First-principles data

We ran HSE06@PBE on RbAlO2 in Fd-3m (+1.6% biaxial strain in the (111) plane, other dimensions held) and found that its computed band gap is 4.87 eV. We ran PBE0 on Cu₃PS₄ in Pmn2₁ and found that its computed band gap is 2.92 eV.